Calculated properties

* reaction chd* → cyclo[CH2CHCHCHCHCH]* + H* on Mo(110) precovered with 2.3 (EtCp) per nm², 1.75 nm² cell, chd: 1,3-cyclohexadiene: harmonic transition-state theory on RPBE//rev-vdW-DF2 (remark: any barrier to entering the layer is left out; may be too fast, as any rise to the separated fragments isn't counted) log10 of the reactive sticking coefficient at 300 °C, neglecting site blocking by the layer -18.3
* the gas-phase oxidative addition PtCl2(CO)2 + SiHCl3 → PtH(SiCl3)Cl2(CO)2: transition-state theory with Eckart tunneling on ωB97M-V//ωB97X-D3(BJ) (remark: this method missed its lab check on rates; may be far slower at low pressure) decadic logarithm of the fraction of reactive collisions in the infinite-pressure limit at 100 °C -19.3, decadic logarithm of the fraction of reactive collisions in the infinite-pressure limit at 200 °C -16.4, decadic logarithm of the fraction of reactive collisions in the infinite-pressure limit at 300 °C -14.5, decadic logarithm of the fraction of reactive collisions in the infinite-pressure limit at 400 °C -13.1
* α-cristobalite SiO2(101) terminated by 4.9 non-geminal single silanol groups per nm², reaction O-Ni(acac)* + HCOOH → O-Ni(O2CH)* + Hacac (co-reactant's ligand exchange; following O-H* + Ni(acac)2 → O-Ni(acac)* + Hacac; the grafted Ni is bonded to one O and one OH of the surface), 1.63 nm² surface cell: r²SCAN+rVV10 R(H-O) in the transition-state geometry, new bond 0.99 Å, R(Ni-O) in the transition-state geometry, new bond 2.62 Å, TS bond length of the O–H bond that is cleaved 1.77 Å, TS bond length of the shorter of the two Ni–O bonds that are cleaved 1.98 Å, R(Ni-O) in the transition-state geometry, longer of the two bonds broken 2.11 Å, lower bound on ν‡ (imaginary mode, absolute value) 79 1/cm
* bare W(110), surface W atom (bonded to 10 W, and to Br of the adsorbate; level with the adsorbate-free surface's top heavy atom; one of 6 alike) beside reacted Br2 (split into 2 × Br (on W)), coverage 0.88 per nm²: r²SCAN on r²SCAN+rVV10 geometries (remark: other products may be lower) initial-state Bader charge of W (no core hole) 0.13 e, Bader charge on core-ionised W, counting the hole's positive charge -0.44 e